Calculated properties

| Formula | Symmetry | Theory | Remark | Result |
|---|---|---|---|---|
| PtBa5Se4 | I4/mmm | r2SCAN+rVV10 | - | phonon cutoff frequency 170 cm⁻¹; highest LO phonon frequency at Γ 170 cm⁻¹; mean phonon frequency 93 cm⁻¹; Debye temperature θ_D from the average phonon frequency 178 K; largest gap in the phonon spectrum 0 cm⁻¹; ZPVE 17.2 meV atom⁻¹ |
| La(SeO4)F | C2/m | r2SCAN meta-GGA | - | phonon cutoff frequency 993 cm⁻¹; highest LO phonon frequency at Γ 993 cm⁻¹; mean phonon frequency 349 cm⁻¹; Debye temperature θ_D from the average phonon frequency 669 K; largest gap in the phonon spectrum 295 cm⁻¹; ZPVE 64.8 meV atom⁻¹ |
| Nb4CoNi | I422 | r2SCAN meta-GGA | - | phonon cutoff frequency 317 cm⁻¹; mean phonon frequency 177 cm⁻¹; Debye temperature θ_D from the average phonon frequency 340 K; largest gap in the phonon spectrum 0 cm⁻¹; ZPVE 32.9 meV atom⁻¹; gravimetric heat capacity at constant volume (298 K) 0.286 kJ/(kg K) |
| La2BaSe4 | I-42d | r2SCAN+rVV10 | - | phonon cutoff frequency 210 cm⁻¹; highest LO phonon frequency at Γ 210 cm⁻¹; mean phonon frequency 116 cm⁻¹; Debye temperature θ_D from the average phonon frequency 223 K; largest gap in the phonon spectrum 0 cm⁻¹; ZPVE 21.7 meV atom⁻¹ |
| inverse spinel cobalt gallate | Imma | r2SCAN+U | - | phonon cutoff frequency 714 cm⁻¹; mean phonon frequency 372 cm⁻¹; Debye temperature θ_D from the average phonon frequency 713 K; largest gap in the phonon spectrum 0 cm⁻¹; ZPVE 69.1 meV atom⁻¹; gravimetric heat capacity at constant volume (298 K) 0.502 kJ/(kg K) |
| HgAg2GeTeSe3 | Cm | r2SCAN+rVV10 | may be too low, without LO-TO splitting | phonon cutoff frequency 276 cm⁻¹ |
| LuRbSe2 | R-3m | r2SCAN+rVV10 | - | phonon cutoff frequency 204 cm⁻¹; highest LO phonon frequency at Γ 204 cm⁻¹; mean phonon frequency 115 cm⁻¹; Debye temperature θ_D from the average phonon frequency 220 K; largest gap in the phonon spectrum 0 cm⁻¹; ZPVE 21.3 meV atom⁻¹ |
| GaCsS2-mC16 | - | r2SCAN+rVV10 | - | phonon cutoff frequency 397 cm⁻¹; mean phonon frequency 173 cm⁻¹; Debye temperature θ_D from the average phonon frequency 332 K; largest gap in the phonon spectrum 61 cm⁻¹; ZPVE 32.2 meV atom⁻¹; gravimetric heat capacity at constant volume (298 K) 0.345 kJ/(kg K) |
| CdCu2SiTe2Se2 | Fmm2 | r2SCAN+rVV10 | - | phonon cutoff frequency 392 cm⁻¹; highest LO phonon frequency at Γ 392 cm⁻¹; mean phonon frequency 152 cm⁻¹; Debye temperature θ_D from the average phonon frequency 291 K; largest gap in the phonon spectrum 153 cm⁻¹; ZPVE 28.2 meV atom⁻¹ |
| CeNa2K2O4 | C2/m | r2SCAN meta-GGA | - | phonon cutoff frequency 536 cm⁻¹; highest LO phonon frequency at Γ 534 cm⁻¹; mean phonon frequency 240 cm⁻¹; Debye temperature θ_D from the average phonon frequency 461 K; largest gap in the phonon spectrum 0 cm⁻¹; ZPVE 44.7 meV atom⁻¹ |
| Ba2GdC2O6F3 | Pbcn | r2SCAN meta-GGA | - | phonon cutoff frequency 1585 cm⁻¹; mean phonon frequency 436 cm⁻¹; Debye temperature θ_D from the average phonon frequency 836 K; largest gap in the phonon spectrum 331 cm⁻¹; ZPVE 81.0 meV atom⁻¹; gravimetric heat capacity at constant volume (298 K) 0.415 kJ/(kg K) |
| inverse Heusler NiFe2Si | - | r2SCAN meta-GGA | - | phonon cutoff frequency 348 cm⁻¹; mean phonon frequency 242 cm⁻¹; Debye temperature θ_D from the average phonon frequency 464 K; largest gap in the phonon spectrum 0 cm⁻¹; ZPVE 44.9 meV atom⁻¹; gravimetric heat capacity at constant volume (298 K) 0.446 kJ/(kg K) |
| ordered Ba0.2Ca0.8Se | C2/m | r2SCAN+rVV10 | - | phonon cutoff frequency 254 cm⁻¹; highest LO phonon frequency at Γ 254 cm⁻¹; mean phonon frequency 140 cm⁻¹; Debye temperature θ_D from the average phonon frequency 269 K; largest gap in the phonon spectrum 0 cm⁻¹; ZPVE 26.1 meV atom⁻¹ |
| cubic strontium manganite | - | r2SCAN+U | - | phonon cutoff frequency 796 cm⁻¹; highest LO phonon frequency at Γ 702 cm⁻¹; mean phonon frequency 327 cm⁻¹; Debye temperature θ_D from the average phonon frequency 628 K; largest gap in the phonon spectrum 111 cm⁻¹; ZPVE 60.8 meV atom⁻¹ |
| A-site-ordered perovskite Fe4Cu3SmO12 | - | r2SCAN+U | - | phonon cutoff frequency 637 cm⁻¹; highest LO phonon frequency at Γ 604 cm⁻¹; mean phonon frequency 362 cm⁻¹; Debye temperature θ_D from the average phonon frequency 695 K; largest gap in the phonon spectrum 10 cm⁻¹; ZPVE 67.4 meV atom⁻¹ |
| Ga6PdLa | P4/mmm | r2SCAN meta-GGA | - | phonon cutoff frequency 263 cm⁻¹; mean phonon frequency 138 cm⁻¹; Debye temperature θ_D from the average phonon frequency 266 K; largest gap in the phonon spectrum 35 cm⁻¹; ZPVE 25.7 meV atom⁻¹; gravimetric heat capacity at constant volume (298 K) 0.288 kJ/(kg K) |
| Ba2GaMoO6 | I4/mmm | r2SCAN+U | - | phonon cutoff frequency 770 cm⁻¹; mean phonon frequency 302 cm⁻¹; Debye temperature θ_D from the average phonon frequency 579 K; largest gap in the phonon spectrum 49 cm⁻¹; ZPVE 56.2 meV atom⁻¹; gravimetric heat capacity at constant volume (298 K) 0.381 kJ/(kg K) |
| sodium iodate (NaIO3) | Pnma | r2SCAN meta-GGA | - | phonon cutoff frequency 831 cm⁻¹; highest LO phonon frequency at Γ 831 cm⁻¹; mean phonon frequency 319 cm⁻¹; Debye temperature θ_D from the average phonon frequency 611 K; largest gap in the phonon spectrum 309 cm⁻¹; ZPVE 59.2 meV atom⁻¹ |
| Ni2Ra2RbF9 | R3m | r2SCAN+U | - | phonon cutoff frequency 486 cm⁻¹; highest LO phonon frequency at Γ 484 cm⁻¹; mean phonon frequency 214 cm⁻¹; Debye temperature θ_D from the average phonon frequency 411 K; largest gap in the phonon spectrum 0 cm⁻¹; ZPVE 39.8 meV atom⁻¹ |
| ordered Mg0.5Hg0.5SiAs2 | I-4 | r2SCAN meta-GGA | - | phonon cutoff frequency 411 cm⁻¹; highest LO phonon frequency at Γ 403 cm⁻¹; mean phonon frequency 207 cm⁻¹; Debye temperature θ_D from the average phonon frequency 398 K; largest gap in the phonon spectrum 54 cm⁻¹; ZPVE 38.5 meV atom⁻¹ |
| AlCrV2O6 | R3 | r2SCAN+U | - | phonon cutoff frequency 729 cm⁻¹; highest LO phonon frequency at Γ 712 cm⁻¹; mean phonon frequency 415 cm⁻¹; Debye temperature θ_D from the average phonon frequency 795 K; largest gap in the phonon spectrum 7 cm⁻¹; ZPVE 77.1 meV atom⁻¹ |
| Ni4MgY | F-43m | r2SCAN meta-GGA | - | phonon cutoff frequency 298 cm⁻¹; mean phonon frequency 188 cm⁻¹; Debye temperature θ_D from the average phonon frequency 360 K; largest gap in the phonon spectrum 14 cm⁻¹; ZPVE 34.9 meV atom⁻¹; gravimetric heat capacity at constant volume (298 K) 0.400 kJ/(kg K) |
| Ca8P5Cl | I-4 | r2SCAN meta-GGA | - | phonon cutoff frequency 347 cm⁻¹; highest LO phonon frequency at Γ 347 cm⁻¹; mean phonon frequency 185 cm⁻¹; Debye temperature θ_D from the average phonon frequency 356 K; largest gap in the phonon spectrum 0 cm⁻¹; ZPVE 34.5 meV atom⁻¹ |
| ZnScAlS4 | Imma | r2SCAN meta-GGA | - | phonon cutoff frequency 437 cm⁻¹; highest LO phonon frequency at Γ 437 cm⁻¹; mean phonon frequency 236 cm⁻¹; Debye temperature θ_D from the average phonon frequency 453 K; largest gap in the phonon spectrum 0 cm⁻¹; ZPVE 43.9 meV atom⁻¹ |